r2SCAN predicts that the (10-11) surface of Cr<sub>2</sub>(CN<sub>2</sub>)<sub>3</sub> (R-3c) has a surface energy of 0.99 J/m².

r2SCAN+U+rVV10 predicts that BiNi<sub>2</sub>AlO<sub>6</sub> (C2) has a volume of 11.6 Å³ per atom.